First-principles data

| Formula | Space group | Method | c<sub>44</sub> [GPa] | Poisson's ratio from the Hill-averaged bulk and shear moduli | Polycrystalline longitudinal sound velocity [km/s] | Shear sound speed (polycrystalline) [km/s] | Debye temperature Θ<sub>D</sub> from the average sound velocity [K] |
|---|---|---|---|---|---|---|---|
| Zr<sub>3</sub>Nb<sub>2</sub>N<sub>5</sub> | R-3m, rhombohedral | SevenNet-0 (machine-learned potential) | 125.3 | 0.366 | 7.319 | 3.365 | 495.8 |